First-principles data

formula & space group & case & theory & theoretical energy gap [eV] & expt. \\
\hline
Sc2O3 & R-3c, #167 & -2% uniaxial strain parallel to [0001] & PBE & 4.19 & unstrained Sc2O3 (bixbyite, Ia-3): band gap 6.3 eV \\
ordered Si0.125Ge0.875 & Pmm2, #25 & shear strain of +0.75% between the [100] and [010] directions & HSEsol & 0.62 & - \\
GeSi5C6 & P31m & - & HSE06@PBE & 3.28 & - \\
orthorhombic GeS & - & (100) biaxial strain, ε = +2% & GW (G0W0 from PBE) & 1.77 & unstrained GeS (Pnma): band gap 1.65 eV \\
Pb3Si3Sb8 & Pm, #6 & - & PBE & 0.00 & - \\
CdGeO2 & Pnma & - & LDA & 1.55 & - \\
Ta3Ga & Pm-3n & - & PBEsol & 0.00 & - \\
GeSiO4 & C2221 & -0.5% biaxial strain in the (010) plane & PBEsol & 4.33 & - \\